Simulation summary

compound  space group  case  functional  remark  result
the reaction N2H4* → NH2NH* + H* on Mo(110) precovered with 1.7 PhEt per nm²  -  1.75 nm² cell, PhEt: ethylbenzene  optB88-vdW//rev-vdW-DF2  the same calculation in rev-vdW-DF2 missed its lab check on clean surfaces' barriers; the search may have missed a lower arrangement of the layer  activation barrier relative to the adsorbed reactant 0.48 eV; activation energy of the reverse reaction from the separately adsorbed products 1.90 eV
ordered Mg0.5Zn0.5Ag  #225  r2SCAN-relaxed structure  PBEsol + Boltzmann transport with a constant mean free path  the same calculation in r2SCAN missed its lab check  initial slope dρ_H/dB of the ordinary Hall resistivity at 295 K (negative if electron-like) 0.538 ×10⁻¹⁰ m³/C
gas-phase AsH2(CF3) fragmenting into AsH(CF3) and atomic hydrogen  -  -  r²SCAN-D4//ωB97X-D3(BJ)  not checked against measurements  bond dissociation energy at 0 K 3.07 eV
amorphous InGaZnO4 (a-InGaZnO4)  -  O atom (neighbours Ga at 1.81 Å (which has 4 O), Zn at 1.86 Å (3 O), Zn at 2.03 Å (4 O); 3.14 Å from the defect) at an O vacancy (charge 0; the missing O was bonded to 1 In, 1 Ga and 1 Zn; nearest metals In at 1.6 Å, Ga at 1.7 Å, Zn at 2.2 Å, Zn at 3.0 Å and Ga at 3.6 Å), 1 eV broadening, energies calibrated against the measured ZnO peak  LAK with a full core hole on r²SCAN geometries  not checked against measurements; a learned potential made the glass  O K-edge absorption cross section at the 1st of 2 peaks 1.02 Mb; absolute height of the 2nd of 2 peaks in the oxygen K-edge absorption spectrum 0.44 Mb
the gas-phase dissociative ionization e⁻ + LaI2(OH) → LaI2⁺ + OH + 2 e⁻  -  -  PBE0-D3(BJ)//ωB97X-D3(BJ)  not checked against measurements  thermochemical threshold at 0 K 11.27 eV
(-111) surface of β-ZrF4  -  reaction Zr(hfac)2* + 2 F* → Zr vacancy + ZrF2(hfac)2(g) at a top Zr atom (originally bonded to 6 F), in-plane supercell area: 1.80 nm2  rev-vdW-DF2//r²SCAN+rVV10  not checked against measurements  energy to desorb the etch product 1.61 eV
a free-standing (210) film of 3 cation layers cut from brookite (Pbca) TiO2  -  indexed on a 9.2 × 5.4 × 5.1 Å cell, bare  r²SCAN+rVV10  not checked against measurements  effective coordination number in cation layer 1 from the surface, averaged over both faces 5.1; effective coordination number in cation layer 2 from the surface, averaged over both faces 5.8
the gas-phase dissociation HfCl2(NEt2) → HfCl2 + NEt2  -  -  PBE0-D3(BJ)//ωB97X-D3(BJ)  not checked against measurements  bond dissociation energy at 0 K 4.08 eV
bare TiN(100) surface  -  ordered monolayer of the thiol C10H5F17S (R-SH → RS* + ½ H2, R = 1H,1H,2H,2H-perfluorodecyl), molecules packed at 2.8 per nm², 1 to a cell  BEEF-vdW on rev-vdW-DF2 geometries  this kind of calculation missed its lab check; such changes were mostly too negative  work function difference (coated minus uncoated) 1.64 eV
polar orthorhombic (Pca21) Hf0.25Zr0.75O2 with Ca on 3.12% of the cation sites and compensating vacancies on 1.56% of the O sites  -  stress-free, one quasi-random Zr24Hf7CaO63 cell  LDA  not checked against measurements  Hill average of the bulk modulus, KH 223 GPa; shear modulus G (VRH) 104 GPa
Mo(NH)(CO)2 adsorbed on Mo/N-terminated β-Mo2N(001)  -  -  RPBE//rev-vdW-DF2  the same calculation in rev-vdW-DF2 missed its lab check  formation energy relative to Mo(s), CH4(g), H2O(g), NH3(g) and H2(g) 3.79 eV
GaO + OH dissociation channel of the isolated GaO(OH) molecule  -  -  B2GP-PLYP-D3(BJ)//ωB97X-D3(BJ)  not checked against measurements  bond dissociation energy at 0 K 3.98 eV
amorphous oxide with a metal composition of In:Ga:Zn = 5:1:3  -  O atom (bonded to 2 Ga and 1 Zn at 1.79 to 1.94 Å), quenched structure 4, no defects  HSE06 on r²SCAN geometries  such values missed their lab check; a learned potential made the glass  C_Q (e²qQ/h) of ¹⁷O 6.06 MHz
W(110)/a-SiO2/W(110) (+1.8 O/nm²)  -  Si atom (bonded to 3 O at 1.61 to 1.69 Å and 1 Si at 2.39 Å; 2.6 Å into the amorphous SiO2 from the electrode's outer plane) in a stack  LAK ΔSCF on r²SCAN geometries  atoms' shifts narrowly missed their lab check; one small model of the interface; the stack has a lower, rebuilt form; the oxide's binding energies are probably too high  Si 2p binding energy relative to the Fermi level, calibrated to one measured line 102.22 eV
clean (001)-oriented monoclinic HfO2 surface  -  F atom (in F5W; bonded to W; one of 2 alike) of reacted WF6 (split into F5OW (with O from the slab, on Hf) and F (on Hf)), coverage 0.95 × 10¹⁴ cm⁻²  PBEsol ΔSCF on r²SCAN+rVV10 geometries  not checked against measurements; the surface is metastable, as it has a lower form; other products may be lower; less sure, as electrons probably drifted into a level that the hole pulls down  F 1s core-level shift with respect to W-bound F in gaseous WF6 -1.07 eV
gas-phase abstraction Ru(EtCp)(dmpd) + CH3 → Ru(cyclo[C(CH2CH2)CHCHCHCH])(dmpd) + CH4  -  dmpd: 2,4-dimethylpentadienyl  PBE0-D3(BJ)//ωB97X-D3(BJ)  the same calculation in ωB97M-V missed its lab check on activation energies  doublet TS enthalpy relative to isolated reactants (T = 298 K) 39.1 kJ/mol
beta-N4Si3  -  As at the Si position, M_tot = 1 μ_B at q = -2, M_tot = 0 μ_B at q = -3  HISS  it has rearranged away from the named sites; one charge is never the lowest (negative U); such values missed their lab check  vertical photoluminescence energy for electron capture at charge -2 0.07 eV; optical ionization energy (vertical) for electron detrapping from charge -3 2.49 eV; photon energy of vertical emission on hole capture at charge -3, if radiative 4.13 eV; vertical photoionization energy for hole emission from charge state -2 6.56 eV
rutile-structured TiO2 with Ti-site co-substitution of 1 Al and 1 Sb per 16-f.u. supercell  -  lowest arrangement found, stress-free, space group Fmm2, the ideal rutile cell's axes a ≤ b, single domain at 0 K and fixed strain  LDA  the same calculation in r2SCAN+rVV10 missed its lab check; functionals disagree over twofold along one direction; the cell is polar, so this may be a frozen ferroelectric's response; undoped rutile TiO2 comes out much too soft  average static permittivity ⟨εs⟩ 167; total (electronic + ionic) dielectric constant along a 138; static dielectric tensor component εbb 138; static εr along c 225
zincite (OZn)  -  Ru at the Zn position, charge +1, spin 5/2, about C3v symmetry, nucleus: O with 4 Zn at 1.97 to 2.01 Å, 3.19 Å from the atom with the most spin  r²SCAN on HSE06 geometries  in a test radical the isotropic part was over 25% off the all-electron value  isotropic hyperfine interaction with the oxygen-17 nucleus -0.75 MHz; ¹⁷O anisotropic hfi parameter (A∥ − a)/2 -0.40 MHz
amorphous oxide with a metal composition of In:Ga:Zn = 1:3:2  -  O atom (bonded to 2 Ga and 1 Zn; 3.70 Å from the defect) at interstitial H (charge +1; as a hydroxyl; nearest metals Zn at 2.5 Å, In at 2.5 Å, Ga at 2.5 Å, Zn at 2.6 Å and In at 2.7 Å)  HSE06 on r²SCAN geometries  such values missed their lab check; a learned potential made the glass  C_Q (e²qQ/h) of ¹⁷O 5.49 MHz
free pair of neutral aluminum and silicon atoms  -  most stable electronic state found, E = 0 for the dissociated atoms  scalar-relativistic LDA  not checked against measurements  interatomic potential at 0.4 Å 877.2 eV; interatomic potential at 0.45 Å 676.8 eV; interatomic potential at 0.5 Å 523.6 eV; interatomic potential at 0.6 Å 295.7 eV; interatomic potential at 0.7 Å 173.9 eV; interatomic potential at 0.8 Å 108.0 eV
protonolysis reaction TiBr4(g) + N2H4(g) → Ti(NH2NH)Br3(g) + HBr(g)  -  -  PW6B95-D3(BJ)//ωB97X-D3(BJ)  the same calculation in ωB97M-V missed its lab check on activation energies; one step's saddle wasn't found in DFT  relative enthalpy ΔH of the singlet TS in step 2 of 2 at 298 K (separated reactants as zero) -7.0 kJ/mol
CH3CC/CoAl(110) with mixed Al/Co termination  -  -  RPBE//rev-vdW-DF2  the same calculation in rev-vdW-DF2 missed its lab check  formation energy relative to CH4(g) and H2(g) 3.64 eV
Ir(111) with a quarter monolayer of O adsorbed at fcc hollows in a (2×2) pattern  -  surface O atom (bonded to Ir, and to C of the adsorbate; 0.8 Å above the adsorbate-free surface's top heavy atom) beside reacted pyridine (split into C5H4N (on Ir and O) and H (on Ir)), coverage 0.98 × 10¹⁴ cm⁻²  r²SCAN+rVV10  other products may be lower  O-Ir bond distance 2.03 angstrom; interatomic distance of the O-C bond (substrate to adsorbate) 1.29 angstrom
one Ru atom on free-standing pristine monolayer MoS2 in the 1H phase, under 6% biaxial tension  -  -  RPBE on r²SCAN+rVV10 geometries  the same calculation in r2SCAN+rVV10 missed its lab check  binding energy at the most stable site, relative to the free atom (positive = bound) 3.27 eV
TaCl4 + CH3Cl abstraction channel of the gas-phase TaCl5 + CH3 reaction  -  -  CCSD(T)//ωB97X-D3(BJ)  the same calculation in ωB97M-V missed its lab check on transition metals' reaction enthalpies; strong spin-orbit coupling is left out  heat of reaction ΔH at 298 K 6.3 kJ/mol
aqueous-phase oxidation of GeH3-SnH3 (a cluster representing GeSn) at the Ge-Sn bond by the HO2⁻ ion  -  concerted oxidation with 3 additional explicit waters, etchant concentration 1 mol L⁻¹  ωB97M-V/SMD//B3LYP-D4  this method missed its lab check  electronic energy ΔE of the prereaction complex referenced to the free reactants -22.9 kJ/mol; electronic energy of the transition state relative to the separated reactants (Ge-O forms, Sn-O forms, Ge-Sn breaks, O-O breaks and H transfer) 55.6 kJ/mol; electronic energy of the exit-channel complex relative to the separated-reactant asymptote -376.8 kJ/mol
the gas-phase dissociative electron attachment e⁻ + Al(nPr)Cl → Al(nPr) + Cl⁻  -  -  PBE0-D3(BJ)//ωB97X-D3(BJ)  not checked against measurements  thermochemical threshold at 0 K 0.30 eV
the gas-phase dissociation AlMe2(dmp) → AlMe(dmp) + CH3  -  dmp: 3-dimethylaminopropyl  ωB97M-V//ωB97X-D3(BJ)  not checked against measurements  bond dissociation energy at 0 K 3.81 eV
reaction SiHN(CH3)2* → N(CH3)2* + SiH* on Si/Ti-terminated C54-TiSi2(131) (axes a < b < c)  -  -  r²SCAN+rVV10//rev-vdW-DF2  the same calculation in rev-vdW-DF2 missed its lab check  activation barrier relative to the adsorbed reactant 0.31 eV
monolayer α-In2Se3 (tetrahedral side up) atop monolayer α-In2Se3 (tetrahedral side down) in the AbBcA BaCcB arrangement  -  biaxial strain of +2%, stacking sequence read from the bottom up, capital letters denote anions  optB86b-vdW  not checked against measurements  potential step (top vacuum minus bottom vacuum) 31.7 mV; in-plane rigid-layer mode frequency 13.6 cm⁻¹; ω_LBM (rigid layers) 22.2 cm⁻¹; difference in mean electrostatic potential at the atomic sites (upper layer minus lower) 32.3 mV
gas-phase reaction SrEt2 → SrEt + Et  -  -  PBE0-D3(BJ)  not checked against measurements  bond-breaking enthalpy at 298 K 158.9 kJ/mol; reaction entropy ΔSr (298 K, 1 bar) 164 J/(mol K)